Crystal & Space group & Functional & Imaginary part of the interband dielectric function at 0.5 eV & Imaginary part of the interband dielectric function at 0.75 eV & Imaginary part of the interband dielectric function at 1 eV & Imaginary part of the interband dielectric function at 1.25 eV & Imaginary part of the interband dielectric function at 1.5 eV & Imaginary part of the interband dielectric function at 2 eV \\
\hline
Ti$_2$TaZn & #123 & r2SCAN & 61 & 71 & 52 & 38 & 27 & 20 \\
Ti$_5$Si$_2$Sb & #140 & r2SCAN & 72 & 37 & 24 & 22 & 19 & 19 \\